Relaxed structures from a DFT study of B on Ga's site at the Ga core of the 90° Shockley partial in GaAs (F-43m)

They can include metastable forms and reference structures, such as a clean host or a free molecule. Learned potentials proposed many of the starting structures, and made any amorphous part.

The defect in the dipole's cell (As288BGa287, charge -2), relaxed in r2SCAN:
576
Lattice="19.6274 -19.6999 0.0151 21.968 19.6999 -0.0305 0 0 16.0337" pbc="T T T"
As 20.445 -16.823 0.023
Ga 22.736 -15.994 0.021
As 15.68 -13.531 0.014
As 22.629 -13.536 0.013
Ga 18 -12.707 0.016
Ga 24.91 -12.674 0.005
As 10.979 -10.25 0.021
As 17.968 -10.244 0.011
As 24.881 -10.231 0.002
Ga 20.289 -9.429 0.009
As 20.324 -6.97 0.009
As 27.205 -6.985 -0.001
Ga 29.516 -6.202 0.013
Ga 8.597 -6.107 0.019
Ga 15.698 -6.129 0.003
Ga 22.644 -6.147 0.005
As 15.825 -3.67 0
As 22.767 -3.689 0.004
As 29.568 -3.748 0.003
As 8.508 -3.648 0.023
Ga 3.813 -2.868 0.024
Ga 18.188 -2.861 0.006
Ga 25.094 -2.862 -0.001
As 18.528 -0.418 0.007
Ga 20.852 0.421 0
As 35.45 2.819 0.001
As 7.697 2.887 0.021
As 21.134 2.872 0.001
Ga 30.6 3.611 0.045
Ga 23.472 3.703 -0.001
Ga 37.758 3.706 -0.006
Ga 16.57 3.767 0.05
As 30.603 6.102 0.01
As 16.711 6.193 0.002
As 23.583 6.16 -0.001
Ga 12.16 6.913 0.011
Ga 19.003 6.998 -0.001
Ga 25.917 6.969 0.003
Ga 32.94 6.956 -0.004
As 12.148 9.359 0.009
As 19.018 9.441 -0.001
As 25.948 9.434 -0.001
Ga 14.432 10.186 0.01
Ga 21.318 10.264 -0.004
Ga 28.275 10.26 0.006
As 14.411 12.618 0.032
As 21.28 12.716 -0.007
As 28.249 12.728 -0.006
Ga 16.688 13.463 -0.02
Ga 23.583 13.541 -0.008
As 23.478 15.995 -0.012
Ga 18.855 16.797 -0.023
Ga 31.886 -3.028 0.149
As 3.471 -0.415 0.099
Ga 1.137 0.417 0.051
Ga 7.916 0.404 0.075
As 14.241 3.102 0.22
Ga 13.887 0.662 0.3
As 32.458 -0.636 0.582
Ga 11.661 0.663 1.319
As 34.708 -0.621 1.743
Ga 12.175 -6.043 1.947
As 12.239 -3.559 1.858
As 11.256 3.068 1.896
Ga 8.707 7.015 1.948
As 16.985 -16.819 2.022
Ga 19.288 -15.986 2.025
As 19.17 -13.53 2.018
As 26.05 -13.503 1.992
Ga 14.469 -12.744 2.019
Ga 21.476 -12.711 2.015
As 14.465 -10.257 2.012
As 21.441 -10.255 2.011
As 28.307 -10.255 1.99
Ga 30.62 -9.511 2
Ga 9.816 -9.389 2.03
Ga 16.798 -9.426 2.017
Ga 23.743 -9.425 2.009
As 30.605 -7.085 2.008
As 16.837 -6.955 2.021
As 23.774 -6.974 2.007
As 9.827 -6.894 2.018
Ga 26.082 -6.158 2.002
Ga 19.176 -6.147 2.015
As 5.026 -3.673 2.034
As 19.305 -3.687 2.02
As 26.184 -3.705 2.003
Ga 35.115 -3.036 1.985
Ga 21.647 -2.855 2.007
Ga 28.501 -2.914 2.017
Ga 14.68 -2.798 1.985
As 28.811 -0.458 1.97
As 21.979 -0.408 1.996
Ga 17.497 0.417 2.036
Ga 24.349 0.418 1.962
Ga 39.273 0.424 1.992
As 4.256 2.873 2.01
As 17.716 2.874 2.005
As 24.638 2.869 1.992
Ga 34.153 3.567 1.999
Ga 20.019 3.702 2.007
Ga 27.022 3.65 2.007
Ga 6.509 3.757 1.97
B 13.23 3.832 1.958
As 13.269 5.955 1.994
As 27.092 6.128 1.999
As 34.103 6.074 1.993
As 20.128 6.158 2.003
Ga 15.528 6.916 2.004
Ga 29.44 6.937 2.028
Ga 22.438 6.985 2.005
As 15.552 9.365 2.014
As 22.471 9.443 2.002
As 29.463 9.429 2.008
Ga 17.844 10.214 2.003
Ga 24.788 10.268 2.002
As 17.816 12.669 2.002
As 24.761 12.729 1.999
Ga 20.102 13.513 1.996
Ga 27.079 13.566 2.003
As 19.998 15.968 1.988
Ga 22.278 16.811 1.988
As 21.964 19.27 1.999
Ga 32.901 -6.331 2.072
Ga 7.343 -2.793 2.069
As 15.209 -0.389 2.06
Ga 4.661 0.423 2.084
As 31.713 2.78 2.089
As 32.881 -3.919 2.151
As 7.04 -0.34 2.218
Ga 31.118 0.379 2.315
As 11.731 -0.339 3.624
As 14.165 2.995 3.732
Ga 11.182 -2.736 3.911
As 38.077 -0.433 3.933
Ga 35.68 0.392 3.918
Ga 9.943 3.812 3.888
As 9.848 6.236 3.945
As 20.447 -16.824 4.028
Ga 22.74 -15.994 4.028
As 15.672 -13.547 4.02
As 22.621 -13.542 4.019
Ga 17.993 -12.718 4.02
Ga 24.913 -12.716 4.01
As 10.98 -10.263 4.026
As 17.967 -10.256 4.017
As 24.868 -10.269 4.01
Ga 27.164 -9.464 3.997
Ga 13.301 -9.386 4.008
Ga 20.287 -9.438 4.015
As 20.326 -6.98 4.013
As 27.164 -7.031 4.007
As 13.32 -6.893 3.986
Ga 29.47 -6.291 4.009
Ga 15.675 -6.101 4.024
Ga 22.641 -6.148 4.01
Ga 8.672 -6.002 4.03
As 29.486 -3.877 4.015
As 36.22 -3.764 4.031
As 22.764 -3.695 4.006
As 15.773 -3.633 4.032
As 8.697 -3.493 4.034
Ga 3.782 -2.878 4.024
Ga 25.084 -2.867 4.008
Ga 18.157 -2.844 4.019
As 3.444 -0.423 4.028
As 25.387 -0.421 3.996
Ga 1.122 0.417 4.012
Ga 20.861 0.418 4.024
Ga 27.733 0.35 4.023
Ga 14.015 0.484 3.987
As 28.154 2.81 4.032
As 35.407 2.845 3.995
As 21.148 2.871 4.005
As 7.644 3 3.966
Ga 16.515 3.702 3.954
Ga 23.488 3.695 4.003
Ga 37.742 3.689 3.986
As 16.682 6.146 4.006
As 23.597 6.159 4.001
Ga 12.161 6.943 3.958
Ga 32.938 6.938 4.007
Ga 18.981 6.969 4.004
Ga 25.931 6.978 4.002
As 12.145 9.384 3.978
As 19.004 9.418 4.006
As 25.97 9.451 4
Ga 14.437 10.184 4.022
Ga 21.304 10.252 4.003
Ga 28.302 10.295 4.007
As 21.266 12.706 4.001
As 28.307 12.781 4
Ga 16.676 13.487 4.011
Ga 23.568 13.531 3.998
As 23.454 15.985 3.993
Ga 18.838 16.814 3.984
Ga 31.741 -3.041 4.133
As 18.512 -0.402 4.078
Ga 30.569 3.596 4.102
As 30.596 6.09 4.055
As 14.417 12.608 4.054
Ga 8.076 0.604 4.301
As 31.327 -0.67 4.482
Ga 10.306 0.605 5.342
As 28.936 -0.55 5.931
As 10.946 2.926 5.908
Ga 13.227 3.73 5.894
As 16.957 -16.827 6.026
Ga 19.268 -16 6.028
As 19.159 -13.54 6.028
As 26.05 -13.508 6.023
Ga 14.499 -12.709 6.025
Ga 21.467 -12.722 6.024
As 21.43 -10.265 6.022
As 28.31 -10.26 5.997
As 14.479 -10.236 6.009
Ga 30.623 -9.509 6.001
Ga 9.816 -9.397 6.032
Ga 16.809 -9.421 6.02
Ga 23.732 -9.437 6.012
As 30.604 -7.078 6.017
As 16.847 -6.958 6.013
As 23.755 -6.987 6.016
As 9.826 -6.901 6.031
Ga 26.062 -6.181 6.011
Ga 19.182 -6.149 6.016
Ga 12.17 -6.043 6.008
As 5.001 -3.702 6.018
As 19.308 -3.695 6.011
As 26.142 -3.738 6.017
As 12.221 -3.551 6.003
Ga 21.646 -2.865 6.011
Ga 28.435 -2.926 5.992
Ga 35.059 -2.921 6.025
Ga 7.305 -2.811 6.017
Ga 14.623 -2.737 6.037
As 34.79 -0.463 5.989
As 21.967 -0.418 6.018
Ga 24.29 0.423 6.003
Ga 39.23 0.411 5.962
As 4.266 2.88 6.009
As 17.638 2.876 5.977
As 24.617 2.872 6.013
Ga 19.975 3.686 5.988
Ga 26.986 3.683 6.013
Ga 34.216 3.666 6.039
Ga 6.542 3.752 6
As 20.117 6.146 6.006
As 34.148 6.139 6.012
As 13.258 6.17 5.989
As 27.077 6.151 6.014
Ga 8.711 7.007 5.963
Ga 15.556 6.964 6.012
Ga 22.433 6.97 6.004
Ga 29.424 6.959 6.039
As 15.573 9.403 6.03
As 22.466 9.43 6.004
As 29.457 9.442 6.018
Ga 17.863 10.235 6.011
Ga 24.782 10.252 6.003
As 17.827 12.681 6.011
As 24.75 12.712 5.999
Ga 20.108 13.534 6.002
Ga 27.065 13.543 5.997
As 20 15.99 5.995
Ga 22.281 16.826 5.996
As 21.97 19.286 5.983
Ga 32.895 -6.286 6.066
As 32.854 -3.867 6.116
As 6.752 -0.401 6.103
Ga 4.475 0.415 6.061
Ga 17.299 0.433 6.061
As 31.886 2.805 6.105
As 14.894 -0.27 6.152
Ga 32.478 0.396 6.298
As 10.2 -0.385 7.646
Ga 10.811 -2.772 7.917
Ga 27.759 0.37 7.889
Ga 9.882 3.778 7.929
As 20.445 -16.825 8.03
Ga 22.739 -15.998 8.024
As 15.676 -13.536 8.034
As 22.625 -13.542 8.027
Ga 17.995 -12.71 8.035
Ga 24.906 -12.687 8.016
As 10.977 -10.261 8.04
As 17.963 -10.247 8.03
As 24.874 -10.246 8.016
Ga 13.307 -9.415 8.017
Ga 20.284 -9.434 8.027
Ga 27.176 -9.446 8.002
As 20.314 -6.975 8.028
As 27.183 -7.009 8.013
As 13.347 -6.936 7.992
Ga 22.632 -6.153 8.023
Ga 29.487 -6.238 8.02
Ga 8.593 -6.116 8.035
Ga 15.691 -6.117 8.013
As 29.508 -3.804 8.008
As 36.209 -3.761 8.018
As 8.501 -3.658 8.037
As 15.811 -3.653 8.001
As 22.744 -3.698 8.025
Ga 3.812 -2.865 8.033
Ga 18.177 -2.858 8.015
Ga 25.062 -2.865 8.013
As 18.508 -0.414 8.009
As 25.385 -0.423 7.999
As 38.207 -0.433 8.001
Ga 35.877 0.35 8.018
Ga 1.119 0.415 8.044
Ga 20.832 0.423 8.001
As 28.148 2.823 8.004
As 35.44 2.812 8.023
As 7.641 2.88 8.002
As 21.111 2.873 8.003
As 14.344 3.015 7.969
Ga 23.456 3.697 8.008
Ga 37.744 3.7 8.015
Ga 16.628 3.752 8.009
As 30.595 6.079 8.035
As 9.843 6.21 7.962
As 16.71 6.187 8.018
As 23.579 6.156 8.014
Ga 32.932 6.94 8.019
Ga 12.14 6.986 7.991
Ga 19.002 6.995 8.012
Ga 25.913 6.968 8.018
As 12.136 9.413 7.996
As 19.022 9.441 8.014
As 25.945 9.432 8.014
Ga 14.431 10.217 8.032
Ga 21.32 10.266 8.008
Ga 28.273 10.255 8.023
As 21.28 12.719 8.004
As 28.245 12.722 8.011
Ga 16.674 13.498 8.009
Ga 23.582 13.543 8.004
As 23.477 15.998 7.996
Ga 18.836 16.808 8.003
Ga 31.789 -3.024 8.142
As 3.46 -0.413 8.101
Ga 7.912 0.4 8.082
Ga 30.563 3.577 8.074
As 14.399 12.652 8.065
Ga 13.879 0.637 8.274
As 32.201 -0.659 8.48
Ga 11.644 0.615 9.326
As 12.234 -3.562 9.874
As 34.632 -0.51 9.916
As 10.973 2.936 9.916
As 16.991 -16.82 10.036
Ga 19.294 -15.988 10.04
As 19.172 -13.533 10.034
As 26.05 -13.505 10.008
Ga 14.464 -12.749 10.038
Ga 21.477 -12.717 10.031
As 14.461 -10.26 10.03
As 21.439 -10.261 10.028
As 28.309 -10.255 10.004
Ga 30.621 -9.501 10.014
Ga 9.813 -9.393 10.046
Ga 16.792 -9.421 10.034
Ga 23.742 -9.436 10.026
As 30.61 -7.08 10.016
As 23.764 -6.985 10.024
As 9.825 -6.897 10.035
As 16.826 -6.947 10.037
Ga 26.07 -6.174 10.017
Ga 19.166 -6.145 10.032
Ga 12.172 -6.045 9.963
As 5.027 -3.669 10.046
As 19.285 -3.684 10.038
As 26.151 -3.723 10.016
Ga 21.624 -2.856 10.026
Ga 28.461 -2.941 10.014
Ga 35.099 -2.899 10.024
Ga 14.674 -2.792 9.998
As 28.696 -0.48 9.963
As 21.908 -0.406 10.028
Ga 17.488 0.415 10.049
Ga 24.252 0.425 9.99
Ga 39.301 0.422 10.003
As 4.247 2.873 10.022
As 17.699 2.871 10.02
As 24.603 2.871 10.017
Ga 34.164 3.543 10.031
Ga 20.005 3.698 10.022
Ga 26.992 3.663 10.017
Ga 6.5 3.756 9.982
Ga 13.213 3.826 9.986
As 27.08 6.136 10.022
As 34.098 6.058 10.016
As 13.274 6.242 10.015
As 20.124 6.154 10.018
Ga 29.435 6.928 10.045
Ga 8.707 7.016 9.963
Ga 15.578 6.991 10.022
Ga 22.435 6.984 10.018
As 15.583 9.424 10.03
As 22.471 9.443 10.015
As 29.461 9.423 10.027
Ga 17.87 10.251 10.018
Ga 24.787 10.27 10.017
As 17.831 12.696 10.013
As 24.761 12.731 10.012
Ga 20.116 13.528 10.009
Ga 27.079 13.569 10.018
As 20.01 15.978 9.999
Ga 22.287 16.816 9.999
As 21.987 19.275 10.009
Ga 32.888 -6.256 10.102
Ga 7.346 -2.79 10.085
As 15.195 -0.38 10.072
Ga 4.659 0.424 10.09
As 31.706 2.735 10.113
As 32.859 -3.83 10.169
As 7.041 -0.335 10.229
Ga 30.982 0.349 10.312
As 11.753 -0.353 11.658
Ga 11.187 -2.742 11.935
Ga 27.628 0.382 11.943
Ga 35.844 0.388 11.865
Ga 9.867 3.809 11.945
As 20.456 -16.822 12.047
As 15.683 -13.538 12.036
As 22.624 -13.544 12.037
Ga 18 -12.711 12.035
Ga 24.915 -12.723 12.03
As 10.978 -10.264 12.044
As 24.87 -10.277 12.028
As 17.969 -10.25 12.031
Ga 27.165 -9.474 12.015
Ga 13.299 -9.384 12.026
Ga 20.289 -9.436 12.03
As 20.322 -6.978 12.029
As 27.159 -7.044 12.021
As 13.316 -6.891 12.005
Ga 29.474 -6.34 12.025
Ga 22.637 -6.151 12.025
Ga 15.669 -6.091 12.045
Ga 8.671 -5.999 12.046
As 29.462 -3.927 12.005
As 22.749 -3.697 12.024
As 36.239 -3.75 12.017
Ga 3.788 -2.876 12.04
Ga 25.067 -2.877 12.018
Ga 18.146 -2.84 12.044
As 3.46 -0.419 12.046
As 25.318 -0.424 12.011
As 38.201 -0.427 11.994
Ga 1.143 0.421 12.026
As 28.139 2.814 12.038
As 35.443 2.838 12.021
As 14.27 2.887 12.015
As 21.116 2.877 12.04
As 7.586 3.001 12.014
Ga 16.568 3.685 12.023
Ga 23.461 3.703 12.025
Ga 37.757 3.7 12.003
As 16.681 6.138 12.023
As 9.85 6.238 11.96
As 23.589 6.165 12.022
Ga 32.939 6.936 12.022
Ga 12.142 7.019 12.017
Ga 18.98 6.965 12.021
Ga 25.923 6.986 12.02
As 12.135 9.442 12.023
As 19.011 9.417 12.017
As 25.967 9.458 12.019
Ga 14.441 10.209 12.038
Ga 21.309 10.251 12.02
Ga 28.3 10.298 12.022
As 21.273 12.706 12.014
As 28.305 12.785 12.016
Ga 16.688 13.506 12.02
Ga 23.573 13.533 12.014
As 23.462 15.987 12.007
Ga 18.865 16.819 12.003
Ga 22.75 -15.996 12.054
As 15.759 -3.618 12.06
As 8.698 -3.49 12.053
As 18.488 -0.396 12.108
Ga 14.049 0.416 12.067
Ga 20.83 0.426 12.062
Ga 30.576 3.579 12.111
As 30.596 6.079 12.073
As 14.423 12.636 12.061
Ga 31.681 -3.045 12.182
Ga 8.078 0.612 12.317
As 31.173 -0.641 12.672
Ga 10.313 0.609 13.36
As 28.89 -0.618 13.78
As 34.856 -0.464 13.907
As 10.948 2.932 13.928
As 16.975 -16.823 14.046
Ga 19.28 -15.993 14.049
As 19.166 -13.534 14.044
As 26.052 -13.504 14.05
Ga 14.507 -12.703 14.038
Ga 21.473 -12.718 14.043
As 21.433 -10.262 14.037
As 28.314 -10.256 14.021
As 14.482 -10.231 14.026
Ga 9.816 -9.392 14.046
Ga 16.812 -9.417 14.035
Ga 23.736 -9.437 14.029
As 16.848 -6.955 14.029
As 23.758 -6.988 14.031
As 9.826 -6.898 14.048
Ga 26.066 -6.193 14.027
Ga 19.184 -6.147 14.033
Ga 12.17 -6.04 14.03
As 5.002 -3.698 14.037
As 19.309 -3.692 14.03
As 26.137 -3.748 14.027
As 12.219 -3.548 14.033
Ga 28.445 -3.019 13.991
Ga 21.648 -2.862 14.033
Ga 35.093 -2.929 14.008
Ga 7.307 -2.806 14.038
As 21.968 -0.415 14.044
Ga 24.289 0.433 14.033
Ga 39.321 0.423 13.99
As 24.612 2.88 14.028
Ga 19.969 3.691 14.046
Ga 26.979 3.688 14.017
Ga 34.249 3.679 14.039
As 20.115 6.149 14.029
As 34.155 6.149 14.027
As 13.26 6.166 14.008
As 27.077 6.154 14.028
Ga 8.712 7.009 13.98
Ga 15.558 6.961 14.027
Ga 22.431 6.974 14.025
Ga 29.424 6.964 14.048
As 15.577 9.399 14.036
As 22.466 9.433 14.025
As 29.456 9.447 14.032
Ga 17.868 10.228 14.02
Ga 24.782 10.256 14.024
As 17.839 12.672 14.013
As 24.751 12.716 14.019
Ga 20.119 13.527 14.019
Ga 27.067 13.547 14.015
As 20.019 15.981 14.009
Ga 22.298 16.823 14.015
As 22.03 19.286 14.017
Ga 30.627 -9.509 14.061
As 30.615 -7.074 14.054
Ga 32.907 -6.287 14.079
As 32.878 -3.856 14.123
Ga 14.624 -2.748 14.094
As 6.76 -0.395 14.126
Ga 4.481 0.416 14.087
Ga 17.305 0.432 14.105
As 31.92 2.805 14.124
As 4.268 2.881 14.05
As 17.632 2.878 14.066
Ga 13.233 3.723 14.071
Ga 6.543 3.756 14.064
As 14.911 -0.285 14.235
Ga 32.599 0.41 14.348
As 10.212 -0.351 15.683
Ga 10.816 -2.748 15.947
Ga 27.904 0.401 15.936
Ga 35.933 0.372 15.91
Ga 13.311 -9.411 16.034
Ga 27.186 -9.43 16.024
As 13.351 -6.935 16.011
As 36.235 -3.797 16.001
As 25.5 -0.42 15.965
As 38.243 -0.437 15.999
As 28.188 2.848 15.996
Ga 9.952 3.785 15.982
As 9.842 6.212 15.979
